First-principles data

[MACE-MPA-0 (machine-learned potential)] TaRuRhNi in Pmmm: volume = 14.1 Å³/atom
[r²SCAN+rVV10] Mg2Sc2Ni in Fmmm (remark: doubtful: the k-mesh, or the interpolation on it, may be too coarse): volume = 20.1 Å³/atom
[PBEsol] ordered Mo0.5W0.5C in P63/mmc: volume = 10.3 Å³/atom
[HSE06] GeCu2O4 in C2/c: volume = 10.9 Å³/atom
[PBEsol] AlB2N3 in Imm2, pressure: 10 GPa: volume = 7.0 Å³/atom
[LDA] MgHgS2 in Cm: volume = 20.9 Å³/atom
[rVV10] InBr2Cl in P1: volume = 30.0 Å³/atom
[r²SCAN+SOC] AuInTe2 in I-42d: volume = 33.2 Å³/atom
[PET-MAD-S 1.6 (machine-learned potential)] K2HgSiSSe3 in Cm: volume = 28.7 Å³/atom
[r2SCAN] In3BPSb3 in R3m: volume = 28.5 Å³/atom
[HSE06] ScHfRh2 in Fm-3m: volume = 16.9 Å³/atom
[r2SCAN] CoPdAg2In in P3m1, +2.4% (0001) biaxial strain: volume = 18.7 Å³/atom